DFT results

| Compound | Case | Functional | Remark | Initial-state chemical shift of the Ga 1s binding energy from its mean in the defect-free film [eV] | Change in the atom's initial-state Ga 1s binding energy on introducing the defect [eV] |
|---|---|---|---|---|---|
| amorphous multicomponent oxide with In, Ga and Zn cations in a mole ratio of 2:1:1 | Ga atom (bonded to 4 O; 2.52 Å from the defect) at an O vacancy holding one H (charge +1; as H on metal; the missing O was bonded to 2 Ga and 1 Zn; nearest metals Ga at 1.8 Å, Zn at 1.9 Å, Ga at 2.6 Å, Ga at 2.7 Å and Ga at 3.7 Å) | r²SCAN | not checked against measurements; a learned potential made the glass; without the cell's charged background, about 0.2 eV higher per unit of positive charge; with the core hole its sign may differ | 0.84 | 0.55 |
| low-density a-InGaZnO4 model with ρ = 5.53 g·cm⁻³ | Ga atom (bonded to 4 O; 2.50 Å from the defect) at interstitial H (charge -1; as a hydroxyl; nearest metals In at 2.5 Å, Ga at 2.5 Å, Ga at 2.6 Å, Zn at 2.6 Å and In at 3.1 Å) | r²SCAN | not checked against measurements; a learned potential made the glass; metals trap two of the electrons, and in HSE06 such forms are almost never as stable as charge +1; includes a lasting rearrangement of the glass; without the cell's charged background, about 0.2 eV higher per unit of positive charge; with the core hole its sign may differ | 0.22 | 0.52 |
| amorphous multicomponent oxide with In, Ga and Zn cations in a mole ratio of 1:4:1 | Ga atom (bonded to 4 O; 3.72 Å from the defect) at an O vacancy holding one H (charge +1; as H on metal; the missing O was bonded to 3 Ga; nearest metals Ga at 1.8 Å, Ga at 2.0 Å, Ga at 2.2 Å, Ga at 3.1 Å and Zn at 3.1 Å) | r²SCAN | not checked against measurements; a learned potential made the glass; without the cell's charged background, about 0.2 eV higher per unit of positive charge; with the core hole its sign may differ | -0.04 | 0.02 |
| am-Ga2O3 | Ga atom (bonded to 4 O; 3.76 Å from the defect) at an O vacancy (charge 0; the missing O was bonded to 3 Ga; nearest metals Ga at 1.5 Å, Ga at 1.6 Å, Ga at 2.2 Å, Ga at 3.4 Å and Ga at 3.5 Å) | r²SCAN | not checked against measurements; a learned potential made the glass; with the core hole its sign may differ | 0.41 | -0.17 |